evGW0 run on La2GaAlO6 (space group R-3) finished: calculated energy band gap = 7.3 eV
HSE06 run on ZnAl4As4Se (space group R3m) finished: calculated energy band gap = 2.1 eV
HSE06 run on germanium diselenide (space group Fdd2) finished: calculated energy band gap = 2.5 eV; vs measured: GeSe2 (amorphous): optical gap = 2.2 eV (optical absorption)
HSE06 run on MgInAsTe (space group R3m) finished: calculated energy band gap = 0.9 eV
evGW0 run on Be2GeSiN4 (space group I-4) finished: calculated energy band gap = 5.6 eV
HSE06 run on LuTiO3 (space group Cc) finished: calculated energy band gap = 1.2 eV
r²SCAN+rVV10 run on VSb2I2 (space group P-3m1) finished: calculated energy band gap = 1.4 eV
r²SCANh run on CsCa8Ga9Ta2Si6TeO42 (space group C2) finished: calculated energy band gap = 4.9 eV
HSE06 run on Al15Ti8NbO40 (space group Pm) finished: calculated energy band gap = 1.5 eV
r²SCAN+U+rVV10 run on Ni(BF4)F (space group C2/c) finished: calculated energy band gap = 4.5 eV
HSE06 run on HgWSe2 (space group P63/mmc) finished: calculated energy band gap = 0.7 eV
DD-RSH-CAM with spin-orbit coupling run on GeOsSe (space group P21/c) finished: calculated energy band gap = 1.0 eV
r²SCANh run on Ca7Ta16PoO48 (space group Pm) finished: calculated energy band gap = 1.8 eV
r²SCANh run on GdHf3Ti8O23F (space group P1) finished: calculated energy band gap = 4.6 eV
r²SCANh run on Ca2PbSn(SO4)6 (space group R3) finished: calculated energy band gap = 2.8 eV
G0W0 with spin-orbit coupling run on ZnIn2Ga4SnN8 (space group P-4) finished: calculated energy band gap = 1.5 eV
r2SCAN run on Ti3Mo2Au3C4 (space group P-3m1) finished: calculated energy band gap = 0.0 eV
DD-r²SCANH with spin-orbit coupling run on NaGeB3 (space group Cmcm) finished: calculated energy band gap = 1.2 eV
r2SCAN run on YZr2N3 (space group P4/nmm) finished: calculated energy band gap = 0.0 eV
r²SCAN+rVV10 run on Th13O14Te12 (space group I4/mmm) finished: calculated energy band gap = 0.6 eV
r²SCAN+rVV10 run on Li2Sn2TeSe2 (space group R-3m) finished: calculated energy band gap = 0.9 eV
PBEsol run on rock salt strontium oxide (space group Fm-3m) finished: calculated energy band gap = 3.2 eV; vs measured: band gap = 6.0 eV (NaCl type, approximate)
HSE06 run on Ca2MnVO6 (space group P21/c) finished: calculated energy band gap = 1.5 eV
r2SCAN run on K3B6O10Br (space group R3m) finished: calculated energy band gap = 5.9 eV